r2SCAN meta-GGA predicts that CaIrGa2Al2 (space group No. 51) has a partial DOS of Ca 3d states at E_F per eV and Ca atom of 0.17, a partial DOS of Ir 5d states at E_F per eV and Ir atom of 0.19, a partial DOS of Ga 4s states at E_F per eV and Ga atom of 0.018, a partial DOS of Ga 4p states at E_F per eV and Ga atom of 0.23 and a partial DOS of Al 3p states at E_F per eV and Al atom of 0.14.
r²SCAN+rVV10 gives Sr2PdSb2 (space group C2/m) a partial DOS of Sr 4d states at E_F per eV and Sr atom of 0.25, a partial DOS of Pd 4d states at E_F per eV and Pd atom of 0.12, a partial DOS of Sb 5s states at E_F per eV and Sb atom of 0.024 and a partial DOS of Sb 5p states at E_F per eV and Sb atom of 0.37.
r2SCAN meta-GGA gives Mg3WRh4 (space group No. 139) a partial DOS of W 5d states at E_F per eV and W atom of 0.46 and a partial DOS of Rh 4d states at E_F per eV and Rh atom of 0.25.
r2SCAN meta-GGA gives Ti4Cr2Al3C3 (space group No. 15) a partial DOS of Ti 3d states at E_F per eV and Ti atom of 0.58, a partial DOS of Cr 3d states at E_F per eV and Cr atom of 0.80, a partial DOS of Al 3p states at E_F per eV and Al atom of 0.12 and a partial DOS of C 2p states at E_F per eV and C atom of 0.062.
r2SCAN meta-GGA predicts that Y3ScAu2 (space group Pmc21) has a partial DOS of Y 4d states at E_F per eV and Y atom of 0.92, a partial DOS of Sc 3d states at E_F per eV and Sc atom of 1.23 and a partial DOS of Au 5d states at E_F per eV and Au atom of 0.074.
r2SCAN meta-GGA gives Co3Ni3Pt (space group No. 176) a partial DOS of Co 3d states at E_F per eV and Co atom of 0.77, a partial DOS of Ni 3d states at E_F per eV and Ni atom of 0.98 and a partial DOS of Pt 5d states at E_F per eV and Pt atom of 0.27.
r2SCAN meta-GGA predicts that Mg7Al3 (space group No. 12) has a partial DOS of Al 3p states at E_F per eV and Al atom of 0.51.
r2SCAN meta-GGA predicts that Ba3Pd6In5 (space group No. 71) has a partial DOS of Ba 5d states at E_F per eV and Ba atom of 0.43, a partial DOS of Pd 4d states at E_F per eV and Pd atom of 0.21, a partial DOS of In 5s states at E_F per eV and In atom of 0.083 and a partial DOS of In 5p states at E_F per eV and In atom of 0.59.